Computed values

reaction Ru(Cp)* → Ru(cyclo[CCHCHCHCH])* + H* on Ru(0001) precovered with 3.9 N per nm², 1.02 nm² cell; r2SCAN+rVV10//rev-vdW-DF2 (remark: the same calculation in rev-vdW-DF2 missed its lab check on clean surfaces' barriers; the layer rearranges into a higher form than its reference, and a lower one may exist; the search may have missed a lower arrangement of the layer); activation barrier from the adsorbed reactant: 1.19 eV; reverse activation barrier from the separately adsorbed products: 0.51 eV
gaseous TaFCl3⁻, singlet, anion of: trichlorofluorotantalum; ωB97X-D3(BJ); Ta-F distance: 1.895 Å; Ta-Cl distance (center to ligand): 2.363 Å; smallest Cl-Ta-Cl angle: 91 degrees; largest Cl-Ta-Cl angle: 178 degrees; smallest Cl-Ta-F angle: 89 degrees; largest Cl-Ta-F angle: 179 degrees
sphalerite-structure GaN:(Zn,Ti) with 12.5 at.% Zn and 12.5 at.% Ti relative to all cations, stress-free, one quasi-random Ga36Zn6Ti6N48 cell; r2SCAN+rVV10; effective coordination number of N: 3.9; mean bond length of N: 1.950 Å
amorphous Al2O3 film surface with an areal OH density of 7.2/nm², bis(ethylcyclopentadienyl)ruthenium adsorbed on a full inhibitor layer of aniline (bound by aniline + OH* → C6H6N* + H2O; 4.5 per nm²), 1.11 nm² cell, gas at 10 Pa; transition-state theory on rev-vdW-DF2//r2SCAN+rVV10 (remark: not checked against measurements; one patch of a glass that a learned potential made; the slab has a lower form; with estimated vibrations); log10 of the equilibrium fractional coverage by the intact molecule, ignoring reactions (250 °C): -9.4
V_O near the a-Al2O3/a-SiO2 interface, 0.5 Å into the amorphous SiO2 from interface 1, total charge +1, reaction: H in the O vacancy → the vacancy + H on a nearby anion; r2SCAN + harmonic transition-state theory (remark: one path at one site in one model; more than one step, with one saddle converged; the products have a lower arrangement; only H's modes are counted; no tunnelling; not checked against measurements); kinetic isotope effect on the reverse rate, hydrogen over deuterium (at 125 °C): 3.7; kinetic isotope effect on the reverse rate, hydrogen over deuterium (at 400 °C): 2.3
cubic Y2O3 (Ia-3), Ce on Y's site, on the 8a site with 6 O neighbours at a mean 2.28 Å; r2SCAN with HSE06 band edges (remark: such peaks were too low in GaN; not checked against measurements); emission peak if radiative (hole capture at charge 0): 2.33 eV
wurtzite GaN with Y on 8.33% of the cation sites, (0001) film at -3% biaxial strain, one quasi-random Ga44Y4N48 cell, uniform polarization reversal through the layered hexagonal structure; DFT (PBEsol); spontaneous polarization (half the charge switched along c): 140.6 μC/cm²
V_O+NH near the interface of amorphous SiO2 on amorphous InGaZnO4, 1.3 Å into the amorphous InGaZnO4 from interface 1; r2SCAN meta-GGA (remark: one site in one model; includes a wider rearrangement of the stack; not checked against measurements); binding energy (positive if bound) relative to a free NH radical (charge +1 before and after): 3.89 eV